Computed values

TlPt$_2$Se$_3$ (P$\bar{3}$m1) by r²SCAN+rVV10 => mass density 10.00 g/cm³, ΔE vs. competing phases -63 meV/atom, cohesive energy 4.28 eV atom⁻¹
GeNbSe (C2/m) by r²SCAN+rVV10 => mass density 7.31 g/cm³, ΔE vs. competing phases 277 meV/atom, cohesive energy 4.94 eV atom⁻¹, N(E$_F$) 0.21 per eV per atom